DFT results

When an O atom (bonded to 3 Ga; 3.46 Å from the defect) (the lower in coupling of 2 such) at an O vacancy (charge +2; the missing O was bonded to 3 Ga; nearest metals Ga at 1.6 Å, Ga at 2.0 Å, Ga at 2.1 Å, Ga at 3.6 Å and Ga at 3.6 Å) in amorphous Ga2O3 is calculated with HSE06 on r²SCAN geometries (remark: such values missed their lab check; a learned potential made the glass; includes a lasting rearrangement of the glass), the nuclear quadrupole coupling constant C_Q of ¹⁷O is 6.22 MHz. When an O atom (bonded to 1 Ga and 2 Zn; 2.89 Å from the defect) at an O vacancy (charge 0; the missing O was bonded to 1 In and 2 Ga; nearest metals Ga at 1.5 Å, Ga at 1.8 Å, In at 2.9 Å, In at 2.9 Å and Zn at 3.2 Å) in amorphous mixed oxide of indium, gallium and zinc in the atomic proportions 1:2:1 is calculated with HSE06 on r²SCAN geometries (remark: such values missed their lab check; a learned potential made the glass), the nuclear quadrupole coupling constant C_Q of ¹⁷O is 5.21 MHz.